- (10-10) α-quartz SiO2 bearing 7.6 vicinal OH groups per nm², etch step (*O)2SiF2 + H2O(g) → (*O)SiF2(OH) + *OH (H2O breaking the Si-O back bond; once the site has reacted with 1 HF), cell area 1.31 nm²: transition-state theory on HSE06-D3(BJ)//r²SCAN+rVV10 (remark: r2SCAN+rVV10 missed its lab check on barriers; a higher saddle may lie on the way) base-10 logarithm of the reaction rate in s⁻¹ per unoccupied site, starting from the gaseous reactant at 1 Torr and 25 °C -9.3, base-10 logarithm of the reaction rate in s⁻¹ per unoccupied site, starting from the gaseous reactant at 1 Torr and 250 °C -4.7, base-10 logarithm of the reaction rate in s⁻¹ per unoccupied site, starting from the gaseous reactant at 1 Torr and 600 °C -2.2, base-10 logarithm of the first-order rate constant in s⁻¹ for reaction of the adsorbed reactant at 25 °C -8.9, base-10 logarithm of the first-order rate constant in s⁻¹ for reaction of the adsorbed reactant at 250 °C 0.0, base-10 logarithm of the first-order rate constant in s⁻¹ for reaction of the adsorbed reactant at 600 °C 4.6
- Ga2O3 in the amorphous state, O atom (bonded to 3 Ga at 1.80 to 1.96 Å), quenched structure 8, no defects: HSE06 on r²SCAN geometries (remark: such values missed their lab check; a learned potential made the glass) oxygen-17 quadrupolar coupling C_Q 5.44 MHz
- GeSe2 in the amorphous state, reaction Ge-Se + H2S → Ge-SH + H-Se of one molecule with one Ge-Se bond, lowest of all such bonds tested: PBE0-D3(BJ) on r²SCAN+rVV10 geometries (remark: barely checked against measurements; a learned potential made the glass; probably about 0.2 eV too low, to judge by coupled cluster on molecules; the attacked bond doesn't fully break) E(TS) − E(free molecule) − E(empty glass) 0.34 eV
- Br2 + Si(OH)2(SiH3)2 → SiBr(OH)2(SiH3) + SiH3Br (in water), purely implicit solvation in pure water, undissociated molecules at 1 M: LC-ωPBE-D3(BJ)/SMD//B3LYP-D4 (remark: checked against only a few measurements) Gibbs free energy of reaction at 25 °C -305.2 kJ mol⁻¹
- O(2×1)/W(110) with threefold-hollow adsorption at θ_O = 0.5, C atom (in C2H5S; bonded to 2 H, C and S) of reacted EtSH (split into C2H5S (on W) and H (on W)), coverage 0.88 × 10¹⁴ cm⁻²: RPBE ΔSCF on r²SCAN+rVV10 geometries (remark: not checked against measurements; other products may be lower) core-level C 1s binding-energy shift (relative to C bonded to 2 H, C and S in gaseous EtSH, after adding the adsorbate-free surface's work function) -1.88 eV
- fluorine-terminated rutile SnO2(110) at 9.3 F nm⁻², top Sn atom (originally bonded to 5 O and 1 F) carrying 1 NH2 (the surface has 1 F fewer), 1.29 nm² supercell: r²SCAN+rVV10 (remark: a state may be metastable; sensitive to the slab's thickness) q_Bader(Sn) 2.49 e, Σq_Bader over the ligands -0.40 e, distance the Sn atom is displaced outwards 0.08 Å, shortest Sn-surface bond distance, d_min 2.11 Å, CN of Sn to the surface (remaining bonds, excluding ligands) 5
- TaN (P-62m), interstitial Br, Br takes a site of N and pushes that atom out, under 1 bar each of HBr and H2, if no compound forms: PBEsol on rescaled r²SCAN geometries (remark: not checked against measurements; the small cell strains the interstitial, raising its energy) log₁₀ ceq (dissolved Br atoms per host atom, T = 100 °C) -130.0, log₁₀ ceq (dissolved Br atoms per host atom, T = 400 °C) -74.7, log₁₀ ceq (dissolved Br atoms per host atom, T = 800 °C) -48.9
- amorphous InGaZnO_x (In/Ga/Zn molar ratio 1/4/1), O atom (bonded to 2 Ga; to 1 In and 2 Ga without the defect; 3.74 Å from the defect) at interstitial H (charge -1; as a hydroxyl; nearest metals Ga at 2.4 Å, Ga at 2.5 Å, In at 2.5 Å, Ga at 3.3 Å and Ga at 3.5 Å): r2SCAN (remark: not checked against measurements; a learned potential made the glass; the structure isn't a minimum in HSE06; metals trap two of the electrons, and in HSE06 such forms are almost never as stable as charge +1; includes a lasting rearrangement of the glass; without the cell's charged background, about 0.2 eV higher per unit of positive charge; with the core hole its sign may differ) initial-state contribution to the O 1s binding energy shift from the average over O atoms in the defect-free film -0.52 eV, initial-state chemical shift of the O 1s XPS binding energy from the same atom's defect-free value -1.39 eV
- interstitial H in amorphous In-Ga-O with an In/Ga atomic ratio of 1/5, mean of the values at the individual sites: DD-PBE0 + transition-state theory with r²SCAN prefactors (remark: a learned potential made the glass; not checked against measurements; in r2SCAN it would probably ionise first at some sites) log₁₀ Γ (Γ in s⁻¹), minimum-barrier H hop between metal sites, charge -1, T = 100 °C 2.0
- hydroxylated anatase TiO2 (001) facet with 4.7 singly coordinated OH groups per nm², F atom (bonded to Si, and to Ti of the surface; one of 2 alike) of intact adsorbed SiF4, coverage 0.78 × 10¹⁴ cm⁻²: r²SCAN+rVV10 (remark: the real surface's full reconstruction is left out) r(F-Si) 1.73 Å, interatomic distance of the F-Ti bond (adsorbate to substrate) 2.18 Å, height z (z = 0 at the top heavy atom of the adsorbate-free surface) 0.5 Å
- interstitial Si near the interface of Si4O5N2 on Si(001), 4.4 Å into the amorphous Si4O5N2 from interface 1, bonded to 1 N + 1 O at charge +2, bonded to 1 H + 1 N + 1 O + 1 Si at charge 0, Fermi level at the VBM of Si, against Si: r2SCAN (remark: one site in one model; the defect moves or rebonds away from this site; not checked against measurements) ΔEf, charge state 0 1.17 eV
- clean InN(000-1)-2×2 with In adatoms, reaction Ga(C2H5)3(g) → Ga(C2H5)2* + C2H5* (dissociative adsorption; Ga(C2H5)2 goes to the N rest atom and C2H5 to the In adatom) at an adatom and the nearest rest atom (bare In and bare N), 1.30 nm² cell: r²SCAN+rVV10 (remark: this method missed its lab check on barriers; a barrierless path may exist; a lower path may exist) Ea from the adsorbed state 0.04 eV, ΔE‡ measured from the infinitely separated reactants -2.51 eV, ΔE‡_rev 0.94 eV
- amorphous InGaZnO_x (In/Ga/Zn molar ratio 3/1/1), Ga atom (bonded to 4 O; 3.24 Å from the defect) at interstitial H (charge -1; as a hydroxyl; nearest metals Ga at 2.5 Å, In at 2.6 Å, In at 2.7 Å, Zn at 2.8 Å and In at 2.8 Å): r2SCAN (remark: not checked against measurements; a learned potential made the glass; it may ionize in a larger cell; metals trap two of the electrons, and in HSE06 such forms are almost never as stable as charge +1; without the cell's charged background, about 0.2 eV higher per unit of positive charge; with the core hole its sign may differ) initial-state contribution to the Ga 1s binding energy shift from the average over Ga atoms in the defect-free film -0.01 eV, initial-state chemical shift of the Ga 1s XPS binding energy from the same atom's defect-free value 0.03 eV
- a-SiOₓ, x = 1.75, with a single La interstitial, q = 0, average of the lowest-energy sites of the cells: PBEsol on r²SCAN geometries (remark: not checked against measurements; the glass is a bond-switching model) formation energy in the La-rich limit (bulk La reference) 0.47 eV, insertion energy relative to an isolated La atom -4.27 eV
- Pt_3/InP(110) (clean surface), best structure found, including reacted configurations: rev-vdW-DF2 (remark: the same calculation in r2SCAN+rVV10 missed its lab check; may include a change of the surface itself; an atom lies within the surface; it reacts with the surface, and a lower structure may well be missing) ΔE per atom relative to bulk metal -0.26 eV
- gaseous CoCp(CO)(thf), name: carbonyl(cyclopentadienyl)(tetrahydrofuran)cobalt: G0W0@ωB97X-D3(BJ)//ωB97X-D3(BJ) (remark: not checked against measurements; a ground state's spin is unsure) binding energy of occupied level 25, counted from the highest, with levels of like energy grouped 15.5 eV, binding energy of occupied level 26, counted from the highest, with levels of like energy grouped 15.6 eV, binding energy of occupied level 27, counted from the highest, with levels of like energy grouped 16.8 eV, binding energy of occupied level 28, counted from the highest, with levels of like energy grouped 17.3 eV, binding energy of occupied level 29, counted from the highest, with levels of like energy grouped 17.6 eV, binding energy of occupied level 30, counted from the highest, with levels of like energy grouped 17.7 eV